DFT results

Compound	System	Functional	Remark	Bond dissociation energy D_0 [eV]
the gas-phase dissociation Sn(OMe) → Sn + OCH3	-	ωB97M-V//ωB97X-D3(BJ)	not checked against measurements; an atom's spin-orbit lowering may be too small	3.08
gas-phase W(CF₃)F₅ fragmentation yielding WF₅ and CF₃	-	PBE0-D3(BJ)//ωB97X-D3(BJ)	not checked against measurements	1.67
gas-phase dissociation Ni(CO)3(SMe2) → Ni(CO)2(SMe2) + CO	-	PBE0-D3(BJ)//ωB97X-D3(BJ)	not checked against measurements	1.13
gas-phase dissociation TeH(OMe) → Te(OMe) + H	-	r2SCAN-D4//ωB97X-D3(BJ)	not checked against measurements	2.55
gas-phase dissociation AlCl2(OEt) → AlCl2 + OEt	-	ωB97M-V//ωB97X-D3(BJ)	not checked against measurements; a structure keeps a stray imaginary mode	4.83
the gas-phase dissociation In(SH) → In + SH	-	CCSD(T)//ωB97X-D3(BJ)	not checked against measurements	3.19
gas-phase dissociation LaMe2(OH) → LaMe2 + OH	-	r2SCAN-D4//ωB97X-D3(BJ)	not checked against measurements	5.12
gas-phase dissociation BEtCl → BEt + Cl	-	B2GP-PLYP-D3(BJ)//ωB97X-D3(BJ)	not checked against measurements	4.17
gas-phase Ru(O)H₂ fragmenting into Ru(O)H and atomic hydrogen	-	CCSD(T)//ωB97X-D3(BJ)	not checked against measurements; some of this molecule's thresholds have a large triples correction	2.78
gas-phase dissociation AlMe2(OCH2CF3) → AlMe2 + OCH2CF3	-	ωB97M-V//ωB97X-D3(BJ)	not checked against measurements	5.25
gas-phase TiCl₃(NH₃) fragmentation yielding TiCl₃ and NH₃	-	B2GP-PLYP-D3(BJ)//ωB97X-D3(BJ)	not checked against measurements	1.28
gas-phase C₂HF₅ fragmenting into CHF₂CF₂ and atomic fluorine	parent molecule: pentafluoroethane	PBE0-D3(BJ)//ωB97X-D3(BJ)	not checked against measurements	5.21